Computed values

## gaseous SiCl3(O2CH), name: trichloro(formato)silane
binary-encounter-Bethe (BEB) theory on Hartree-Fock orbitals with an ωB97M-V threshold results
remark: this method missed its lab check
peak electron-impact total ionization cross section (TICS): 14.9 Å²

## CaF2 [No. 225], vacancy–sodium defect pair (V_F–Na_Ca), energetically preferred configuration in each charge state
DFT-r2SCAN results
remark: not checked against measurements
(0/-) charge transition level above the VBM: 7.13 eV
pressure coefficient of ε(0/-1) − EV: 34 meV/GPa
pressure coefficient of the depth of the (0/-1) charge transition level below the conduction band edge: 33 meV/GPa

## zincblende GaP, strontium incorporated on the gallium sublattice, at the chemical-potential limit giving the lowest formation energy, Δμ(Sr) = -2.21 eV, Δμ(Ga) = -0.73 eV (elemental references)
r²SCAN with HSE06 band edges results
remark: not converged with the cell's size; not checked against measurements
charge-state +1 formation energy (EF at the VB maximum): 3.10 eV
charge-state 0 formation energy (EF at the VB maximum): 3.36 eV
charge-state -1 formation energy (EF at the VB maximum): 4.16 eV
formation energy with the Fermi level at midgap: 3.03 eV

## amorphous HfO2 on amorphous InGaZnO4, Ga atom (bonded to 4 O at 1.93 to 2.12 Å; 1.5 Å from the defect's centre; 1.8 Å into the amorphous InGaZnO4 from the interface) at an O vacancy (charge 0; 0.9 Å into the amorphous InGaZnO4 from the interface) in a stack
r²SCAN ΔSCF on HSE06 geometries results
remark: atoms' shifts narrowly missed their lab check; one small model of the interface
Ga 2p binding energy shift relative to the average inside the defect-free amorphous InGaZnO4: -0.64 eV

## hexagonal GaN, vacancy–magnesium defect pair (V_Ga–Mg_Ga), μ_tot(q = 0) = 2 μB, μ_tot(q = -1) = 3 μB, q = 0 in a metastable atomic configuration
DFT-HSE06 results
remark: may be a broken-symmetry spin state; the spin is unsure; the carrier changes its orbital on the way; such barriers missed their lab check, and real ones can be far lower
non-radiative hole-capture barrier by Marcus theory, starting from charge state -1: 0.21 eV

## wurtzite AlN [No. 186], carbon–carbon defect pair (C_N–C_N), charge -1, spin 1/2, about Cs symmetry, nucleus: Al with 3 N at 1.90 to 1.91 Å and 1 C at 1.91 Å, 3.63 Å from the atom with the most spin, mean of 2 alike
r²SCAN on HSE06 geometries results
aluminum-27 nuclear quadrupole coupling eQV_zz/h: -7.91 MHz
N↑ − N↓ in the atom's Voronoi cell: 0.002 electrons

## Mo(110) covered by half a monolayer of O in 3-fold hollow sites with (2×1) periodicity, band of the symmetric Mo-O stretch of OH bonded to three Mo (one mode per cell) at the reacting site after the step H2O → OH* + H* (H2O dissociates at a bond to H), 1.1 nm² supercell
r²SCAN+rVV10 results
remark: the product may have lower forms
mean internuclear distance r of the bonds taking part in the stretch: 2.138 Å
bond-parallel Cartesian force constant k∥ between the two bonded atoms: 8.4 eV/Å²

## Pt [No. 225], Pt-site Re at the energy barrier top for 1/6[11-2] shear on (111)
PBEsol on r²SCAN geometries results
remark: not checked against measurements; the reference site may not be converged
E_seg at the site nearest the fault plane, negative for binding: -0.020 eV
E_seg at the most stable site near the fault, negative for binding: -0.042 eV

## gas-phase reaction Ru(C2H5)Cp(CO)2 + SiF(OH)(OSiH3)2 → Ru(OSiF(OSiH3)2)Cp(CO)2 + C2H6, second reactant: a molecular model of a silanol beside a fluoride; surface modeled: silica
ωB97M-V on a saddle from the learned potential OrbMol-v2 results
remark: not checked against measurements; DFT didn't confirm this saddle
transition-state energy without ZPE or thermal corrections vs. the free reactants (singlet route, step 2 of 2): 100.5 kJ mol⁻¹

## H_i close to the Ge(001)–GeO2 boundary, site in a-GeO2 at 5.0 Å from interface no. 1, coordinated by 1 O in the +1 state and by 1 O in the -1 state
DFT-HSE06 results
remark: one site in one model; a metastable level; the H stays a proton, with its electrons on the stack's own atoms; not converged with the cell's size; its depth differs with its charge; this method missed its lab check; includes rebonding
offset ΔQ of the potential energy minima in the configuration coordinate diagram, +1/0: 12.7 amu^½ Å

## WS2, 6 layers, stacked AbA BcB CaC BcB AbA BcB, stacking notation starts at the bottom, capitals mark anions
DFT (LDA) results
remark: not checked against measurements
valence band edge referenced to the upper vacuum level: -5.242 eV
conduction band minimum relative to the top vacuum level: -4.331 eV

## a free-standing (100) film of 6 cation layers cut from cubic (fluorite, Fm-3m) CeO2, with 1 HF taken up on each face per 29 Å² cell
r²SCAN+rVV10 results
remark: not checked against measurements
effective coordination number in cation layer 1 from the surface, averaged over both faces: 6.6
effective coordination number in cation layer 2 from the surface, averaged over both faces: 7.8
effective coordination number in cation layer 3 from the surface, averaged over both faces: 8.0

## gaseous GeHMeCl, name: chlorohydrido(methyl)germanium
G0W0@ωB97X-D3(BJ)//ωB97X-D3(BJ) results
remark: not checked against measurements
binding energy of occupied level 13 counted down from the HOMO, degenerate levels counted once: 24.8 eV

## one Ta adatom on the Ti(0001) surface biaxially compressed by 3%
transition-state theory on RPBE with PBEsol's prefactor results
remark: not checked against measurements; the clean slab's structure differs between functionals; only a scale, as the barrier is under 3 kT
single-path hopping rate in the most favourable direction at 25 °C: 1.2e+11 s⁻¹
single-path hopping rate in the most favourable direction at 100 °C: 1.8e+11 s⁻¹
single-path hopping rate in the most favourable direction at 250 °C: 2.9e+11 s⁻¹
single-path hopping rate in the most favourable direction at 400 °C: 3.8e+11 s⁻¹

## yttrium aluminum garnet (Al5Y3O12), beryllium incorporated on the yttrium sublattice
DFT-HSE06 results
remark: this charge state isn't settled
shortest Be–O bond length, q = +2: 1.66 Å
displacement of Be from the lattice site in charge state +2: 0.86 Å
shortest Be–O bond length, q = +1: 1.57 Å
displacement of Be from the lattice site in charge state +1: 1.34 Å
shortest Be–O bond length, q = 0: 1.57 Å
displacement of Be from the lattice site in charge state 0: 1.33 Å

## Si [No. 227], Ag interstitial at the interstitial-type Frank partial dislocation, Burgers vector 1/3⟨111⟩, line along ⟨110⟩, fault plane (111), core structure: 5/7 ring, with every atom fourfold, one defect per 15.4 Å of line
HSE06 on r²SCAN geometries results
remark: the same calculation in r2SCAN missed its lab check
Eb to the dislocation (q = +1, Eb > 0 attractive): 0.94 eV

## HfO2 (polar orthorhombic, No. 29) doped with Al and Ta on 6.25% and 6.25% of the cation sites respectively, (001) film, -2% biaxial strain, Hf28Al2Ta2O64 SQS cell, homogeneous polarization switching with polar and spacer layers interchanged
DFT (LDA) results
remark: not checked against measurements
polarisation switching barrier: 80.1 meV per formula unit
reaction energy of polarization switching, E_final − E_initial, without dopant rearrangement: 8.7 meV per formula unit
Psp (half the switching charge along c): 59.3 μC/cm²

## diamond-cubic Ge [Fd-3m], B on Ge's site next to S on Ge's site, at the measured lattice, charge 0, spin 1/2, about Cs symmetry, nucleus: Ge with 4 Ge at 2.42 to 2.44 Å, 2.42 Å from the atom with the most spin
DD-PBE0 on HSE06 geometries results
N↑ − N↓ in the atom's Voronoi cell: 0.048 electrons

## N diffusion along the (21-31) twin boundary in hcp Ru
DFT-PBEsol results
remark: the same calculation in r2SCAN missed its lab check
N interstitial migration barrier along [-12-1-3]: 0.50 eV
migration barrier of the interstitial N (in the plane, perpendicular to [-12-1-3]): 1.37 eV

## borophosphosilicate glass with three B and two P to 14 Si (modelled as Si28B6P4O75), reaction Si-O + HBr → Si-Br + H-O of one molecule with one Si-O bond, at one 1.61 Å bond picked as typical, with the attacked Si bonded to 4 O, and the leaving O to 2 Si at an angle of 150° to the bond
r²SCAN+rVV10 results
remark: this method missed its lab check on reaction energies; the glass is a bond-switching model
ΔGr (T = 25 °C, pi = 1 bar for every gas): 1.73 eV
ΔGr (T = 400 °C, pi = 1 bar for every gas): 2.31 eV
ΔGr (T = 900 °C, pi = 1 bar for every gas): 3.04 eV

## α-quartz GeO2 [No. 152], phosphorus incorporated on the germanium sublattice, charge +1, C2 symmetry, local vibrational mode: the 7th highest of 9, mostly of atoms other than the defect's P, in a phonon gap
DFT-r2SCAN results
fractional contribution to the mode's kinetic energy from the largest contributor of 4 oxygen atoms 1.54 Å from the defect's phosphorus: 0.22
proportion of the vibrational mode's kinetic energy carried by an O neighbour 1.54 Å away from the P of the defect (2nd greatest share of 4 such neighbours): 0.21
fraction of the mode's kinetic energy on an O atom 1.54 Å from the defect's P (3rd largest fraction among 4 such atoms): 0.21
4th largest fractional contribution to the kinetic energy of the mode among the 4 oxygen atoms 1.54 Å from the defect's phosphorus atom: 0.17
KE(defect P)/KE(mode): 0.07

## In-Ga-Zn oxide (amorphous, 1:2:1 metal atomic ratio), O atom (bonded to 1 In and 2 Ga; 3.17 Å from the defect) at an O vacancy (charge 0; the missing O was bonded to 1 In and 2 Ga; nearest metals Ga at 1.6 Å, Ga at 1.6 Å, In at 2.9 Å, Ga at 3.1 Å and Zn at 3.1 Å)
DFT-r2SCAN results
remark: not checked against measurements; a learned potential made the glass; with the core hole its sign may differ
O 1s BE shift (initial state only) vs. mean O BE of the defect-free film: -0.11 eV
O 1s binding energy shift in the initial-state approximation, relative to the same atom without the defect: 0.05 eV

## Si-N bond breaking by H2O, with assistance from H3PO4, in the water-solvated SiF3-N(CH3)2 cluster model of SiCN, associative pathway, 3 additional explicit waters, etchant concentration 1 mol/L
ωB97M-V/SMD//B3LYP-D4 results
remark: this method missed its lab check; no saddle was found, so a constrained structure stands in for it
electronic energy of the fourth transition state (Si–N bond breaking) with respect to the isolated reactants: -60.6 kJ mol⁻¹

## amorphous Si3N4 with NH2 and NH surface densities of 4.3 and 4.3 nm⁻², etch step (*N)2(*NH)Si(NH2) + HF(g) + HF(g) → (*N)2(*NH)SiF + HF(g) + NH3(g) (HF replacing NH2, with a second HF as the proton's relay), Si site with initial Si-N bond lengths of 1.71, 1.71, 1.81 and 1.85 Å, cleavage of the 1.71 Å bond, 1.16 nm² surface cell
r²SCAN+rVV10 results
remark: its edge-sharing tetrahedra may be unusually reactive; one patch of a glass that a learned potential made; one site of one small amorphous model; the surface is metastable, as it has a lower form
highest occupied energy level of the slab relative to vacuum after the reaction step and removal of any gaseous product: -4.74 eV
slab LUMO energy vs. vacuum after reaction, with any gas-phase product removed: -0.88 eV
Δμ⊥ per cell (outward positive, post-step minus pre-step surface, any gas product gone): -0.15 e Å